Computed values

r2SCAN with semicore states run on low-density amorphous InGaZnO4 (4.75 g/cm³), O atom (bonded to 2 In and 1 Ga at 1.90 to 2.07 Å), melt-quench model no. 8, without defects (remark: such values missed their lab check; a learned potential made the glass) finished: ¹⁷O quadrupolar coupling constant C_Q = 5.48 MHz